DFT results

compound  space group  system  theory  remark  result
GeLi2RaSe4  I-42m, tetragonal  (100) surface plane, 7.0 Å slab  N12-SX  -  calculated band gap 3.09 eV
BFe6Ge2  P-62m, hexagonal  substitutional Pb on the Ge site, sublattice concentration 1/6  r2SCAN  -  substitution energy 2.40 eV
BaCoO2  P3121, trigonal  neutral Co vacancy, supercell of 36 atoms  PBEsol  -  density of states within about 0.4 eV of the Fermi level 0.555 states/eV per atom; spin polarisation near the Fermi level -72.01 %; net spin moment of the cell 26 μB; largest spin moment on one atom 2.396 μB
Y3ZnGa2  P-3m1  (10-10) surface, 12.9 Å film  PET-MAD-S 1.6 (machine-learned potential)  -  surface energy 1.17 J/m2
Se4SnTi  C2/m, monoclinic  free-standing 2D crystal, 1-layer slab  HSE12  -  calculated band gap 0.00 eV
Fe2IrZr3  P4/mmm, tetragonal  -  PBEsol  -  lowest optical phonon at the zone centre (negative if imaginary) 67.92 cm⁻¹
AsRhTi  F-43m, cubic  (110) surface plane, 10.3 Å slab  N12-SX  -  calculated smallest direct gap 0.574 eV
AuBiInNi3  P3m1, trigonal  -  AM05  doubtful: it includes the strain energy of another functional's geometry  formation energy 0.08 eV/atom
Ir7Ga  Fm-3m  Zn substituting for Ga, 1 in 4  r2SCAN+SOC  -  substitution energy 0.27 eV
Cl3NY2  Pbcn, orthorhombic  substitutional S on the Cl site (3-fold site), sublattice concentration 1/12  r2SCAN  -  substitution energy 2.85 eV
AgCo4Hf  F-43m, cubic  substitutional Ni on the Co site, sublattice concentration 1/16  HISS  -  density of states within about 0.4 eV of the Fermi level 0.292 states/eV per atom; spin polarisation near the Fermi level 8.77 %; net spin moment of the cell 26.67 μB; largest spin moment on one atom 2.083 μB
B1 yttrium mononitride  -  substitutional Re on the Y site, sublattice concentration 1/16  BEEF-vdW  -  net spin moment of the cell 2.002 μB; largest spin moment on one atom 1.414 μB
GeHgS  P3m1, trigonal  -  LDA  doubtful: it includes the strain energy of another functional's geometry  formation energy -0.11 eV/atom
C4MoSi3  Fmm2, orthorhombic  -  PBEsol+DMFT  -  calculated band gap 0.00 eV
CoGeZr  Pnma, orthorhombic  (010) surface plane, 5.8 Å slab  PBEsol  -  work function 4.26 eV
CdHg2S3  Cc  -  MACE-MPA-0+D3(BJ) (machine-learned potential)  -  bulk modulus 56 GPa